Calculated properties

When 3R-ZrCl2 (R3m) is calculated with HSE06+D3 (remark: without LO-TO splitting), the highest zone-center phonon frequency is 360 cm-1. We ran rev-vdW-DF2 on SbBO3 (Pc) and found that its density is 4.03 g/cm³ and its energy above competing phases is 90 meV/atom. We ran r2SCAN meta-GGA on Ga8S9 (P-3m1) and found that its density is 3.73 g/cm³, its energy above competing phases is 23 meV/atom and its cohesive energy is 3.67 eV/atom. When Li2CuPb (F-43m) is calculated with r2SCAN meta-GGA, the formation energy is -0.24 eV/atom.